Simulation summary

Calculations on AgHg$_2$AlTe$_4$ [I$\bar{4}$2m] with r2SCAN+rVV10 yield a crystallographic density D$_x$ of 6.70 g/cm³, an energy relative to the most stable decomposition products of 2 meV atom⁻¹ and an E$_{coh}$ of 2.58 eV atom⁻¹. Calculations on the (001) surface of MgZnSe2 [P-4m2] with r2SCAN+rVV10 yield a surface energy per unit area of 0.66 J/m².